Simulation summary

| formula | case | functional | remark | result |
|---|---|---|---|---|
| bare Ir(111) | ordered monolayer of the amine C12H27N (R-NH2 → RNH2*, R = dodecyl), 4.49 molecules per nm², 2 per cell | rev-vdW-DF2 | this kind of calculation missed its lab check; such changes were mostly too negative | work function change upon coating -3.44 eV |
| bare GaN(10-10) | ordered monolayer of the phosphonic acid C18H39O3P (R-PO(OH)2 → RPO3H* + H*, R = octadecyl, H* on a surface anion), 4.06 molecules per nm², 2 per cell | rev-vdW-DF2 | this kind of calculation missed its lab check; such changes were mostly too negative; protons moved, so the layer isn't quite the equation's product | ΔΦ (vacuum level shift, no band bending) 0.26 eV |
| bare monoclinic HfO2(-111) substrate | ordered monolayer of the carboxylic acid C12H25NO2 (R-COOH → RCOO* + H*, R = 11-aminoundecyl, H* on a surface anion), packing density 4.58 molecules/nm², 2 per supercell | rev-vdW-DF2 | this kind of calculation missed its lab check; such changes were mostly too negative | ΔΦ (vacuum level shift, no band bending) -2.22 eV |
| bare Ti(0001) surface | ordered monolayer of the carboxylic acid C11H5F17O2 (R-COOH → RCOO* + ½ H2, R = 1H,1H,2H,2H-perfluorodecyl), packing density 2.25 molecules/nm², 1 per supercell | rev-vdW-DF2 | this kind of calculation missed its lab check; r2SCAN+rVV10's magnetism here may be an artefact; such changes were mostly too negative; a carboxylate has bent over, and binds through its carbon too; without spin, though the layer may be magnetic | work function change upon coating -0.92 eV |
| clean β-Ga2O3 (010) surface | ordered monolayer of the sulfonic acid C12H26O3S (R-SO3H → RSO3* + H*, R = dodecyl, H* on a surface anion), packing density 1.46 molecules/nm², 1 per supercell | r²SCAN+rVV10 on rev-vdW-DF2 geometries | this kind of calculation missed its lab check; such changes were mostly too negative | ΔΦ (vacuum level shift, no band bending) -0.64 eV |
| 4H-SiC (0001) bearing a single OH on each uppermost Si atom | ordered monolayer of the aminosilane C8H21NSi (O-H* + R-SiMe2(NMe2) → O-SiMe2R* + HNMe2, R = butyl), packing density 2.44 molecules/nm², 1 per supercell | optB88-vdW on rev-vdW-DF2 geometries | this kind of calculation missed its lab check; on the hexagonally stacked one of this polytype's two terraces; such changes were mostly too negative; the uncoated slab has two close forms, which differ in work function | ΔΦ (vacuum level shift, no band bending) -0.25 eV |
| clean RuAl(110) surface | ordered monolayer of the alkyne C8H6 (R-C≡CH → RCC* + ½ H2, R = phenyl), packing density 3.99 molecules/nm², 2 per supercell | BEEF-vdW on rev-vdW-DF2 geometries | this kind of calculation missed its lab check; r2SCAN+rVV10's magnetism here may be an artefact; such changes were mostly too negative | work function change upon coating -1.08 eV |
| bare Rh(111) surface | ordered monolayer of the thiol C12H23F3S (R-SH → RS* + ½ H2, R = 12,12,12-trifluorododecyl), packing density 3.22 molecules/nm², 1 per supercell | BEEF-vdW on rev-vdW-DF2 geometries | this kind of calculation missed its lab check; such changes were mostly too negative | work function change upon coating -0.10 eV |
| bare hexagonal La2O3(0001) | ordered monolayer of the amine C8H19N (R-NH2 → RNH2*, R = octyl), 4.99 molecules per nm², 2 per cell | optB88-vdW on rev-vdW-DF2 geometries | this kind of calculation missed its lab check; such changes were mostly too negative | ΔΦ (vacuum level shift, no band bending) -1.42 eV |
| bare Pt(111) surface | ordered monolayer of the carboxylic acid C13H10O2 (R-COOH → RCOO* + ½ H2, R = biphenyl-4-yl), packing density 4.28 molecules/nm², 2 per supercell | BEEF-vdW on rev-vdW-DF2 geometries | this kind of calculation missed its lab check; such changes were mostly too negative | work function change upon coating -2.17 eV |
| clean TiN(100) surface | ordered monolayer of the alkyne C8H6 (R-C≡CH → RCC* + ½ H2, R = phenyl), packing density 4.48 molecules/nm², 2 per supercell | r²SCAN+rVV10 on rev-vdW-DF2 geometries | this kind of calculation missed its lab check; such changes were mostly too negative | work function change upon coating 1.05 eV |
| clean rutile GeO2(110) | ordered monolayer of the alcohol C18H38O (R-OH → RO* + H*, R = octadecyl, H* on a surface anion), packing density 4.2 molecules/nm², 3 per supercell | r²SCAN+rVV10 on rev-vdW-DF2 geometries | this kind of calculation missed its lab check; sensitive to the slab's thickness; such changes were mostly too negative; protons moved, so the layer isn't quite the equation's product | ΔΦ (vacuum level shift, no band bending) -2.29 eV |
| bare Pd(111) | ordered monolayer of the phosphonic acid C4H11O3P (R-PO(OH)2 → RPO3H* + ½ H2, R = butyl), 3.81 molecules per nm², 1 per cell | r²SCAN+rVV10 on rev-vdW-DF2 geometries | this kind of calculation missed its lab check; r2SCAN+rVV10's magnetism here may be an artefact; such changes were mostly too negative | work function change upon coating -1.10 eV |
| bare Re(0001) surface | ordered monolayer of the amine C8H19N (R-NH2 → RNH2*, R = octyl), packing density 5.08 molecules/nm², 1 per supercell | rev-vdW-DF2 | this kind of calculation missed its lab check; such changes were mostly too negative | work function change upon coating -3.07 eV |
| bare NiAl(110) | ordered monolayer of the alcohol C18H38O (R-OH → RO* + ½ H2, R = octadecyl), 3.46 molecules per nm², 2 per cell | r²SCAN+rVV10 on rev-vdW-DF2 geometries | this kind of calculation missed its lab check; such changes were mostly too negative | work function change upon coating -1.87 eV |
| bare Cu(100) surface | ordered monolayer of the thiol C6HF5S (R-SH → RS* + ½ H2, R = pentafluorophenyl), packing density 2.63 molecules/nm², 1 per supercell | BEEF-vdW on rev-vdW-DF2 geometries | this kind of calculation missed its lab check; without the metal adatoms that real thiolates bind; such changes were mostly too negative | work function change upon coating 0.44 eV |
| α-quartz SiO2(10-10) with 7.6 vicinal silanols per nm² | ordered monolayer of the silanetriol C10H7F17O3Si (O-H* + R-Si(OH)3 → O-Si(OH)2R* + H2O, R = 1H,1H,2H,2H-perfluorodecyl), packing density 2.55 molecules/nm², 2 per supercell | BEEF-vdW on rev-vdW-DF2 geometries | this kind of calculation missed its lab check; such changes were mostly too negative; the silanes aren't cross-linked | ΔΦ (vacuum level shift, no band bending) 0.23 eV |
| clean TiO2 anatase (101) | ordered monolayer of the sulfonic acid C10H5F17O3S (R-SO3H → RSO3* + H*, R = 1H,1H,2H,2H-perfluorodecyl, H* on a surface anion), packing density 3.45 molecules/nm², 2 per supercell | optB88-vdW on rev-vdW-DF2 geometries | this kind of calculation missed its lab check; such changes were mostly too negative | ΔΦ (vacuum level shift, no band bending) 0.53 eV |
| bare AlN(10-10) | ordered monolayer of the carboxylic acid C13H10O2 (R-COOH → RCOO* + H*, R = biphenyl-4-yl, H* on a surface anion), 2.59 molecules per nm², 2 per cell | r²SCAN+rVV10 on rev-vdW-DF2 geometries | this kind of calculation missed its lab check; such changes were mostly too negative | ΔΦ (vacuum level shift, no band bending) -1.48 eV |
| clean rutile SnO2(110) | ordered monolayer of the alcohol C10H5F17O (R-OH → RO* + H*, R = 1H,1H,2H,2H-perfluorodecyl, H* on a surface anion), packing density 1.86 molecules/nm², 2 per supercell | optB88-vdW on rev-vdW-DF2 geometries | this kind of calculation missed its lab check; sensitive to the slab's thickness; such changes were mostly too negative | ΔΦ (vacuum level shift, no band bending) -0.97 eV |
| clean RuO2(110) surface | ordered monolayer of the sulfonic acid C12H26O3S (R-SO3H → RSO3* + H*, R = dodecyl, H* on a surface anion), packing density 5.1 molecules/nm², 2 per supercell | optB88-vdW on rev-vdW-DF2 geometries | this kind of calculation missed its lab check; r2SCAN+rVV10's magnetism here may be an artefact; such changes were mostly too negative; noisy by about 0.05 eV; not every molecule is bonded to the surface; protons moved, so the layer isn't quite the equation's product; without spin, though the layer may be magnetic | work function change upon coating -1.00 eV |
| bare Ag(111) surface | ordered monolayer of the carboxylic acid C12H24O2 (R-COOH → RCOO* + ½ H2, R = undecyl), packing density 4.63 molecules/nm², 1 per supercell | optB88-vdW on rev-vdW-DF2 geometries | this kind of calculation missed its lab check; such changes were mostly too negative; noisy by about 0.05 eV | work function change upon coating -0.51 eV |
| bare Al(111) surface | ordered monolayer of the thiol C11H22S (R-SH → RS* + ½ H2, R = undec-10-enyl), packing density 3.63 molecules/nm², 1 per supercell | optB88-vdW on rev-vdW-DF2 geometries | this kind of calculation missed its lab check; such changes were mostly too negative; noisy by about 0.05 eV; a thicker slab binds a little more weakly | work function change upon coating -0.53 eV |
| bare wurtzite ZnO(10-10) | ordered monolayer of the carboxylic acid C13H26O2 (R-COOH → RCOO* + H*, R = dodecyl, H* on a surface anion), 4.47 molecules per nm², 3 per cell | rev-vdW-DF2 | this kind of calculation missed its lab check; such changes were mostly too negative | ΔΦ (vacuum level shift, no band bending) -0.58 eV |